Simulation summary

According to DFT (r2SCAN), HfW2MoSi7As in Cmmm (far pair) has a shortest As–As distance of 4.198 Å.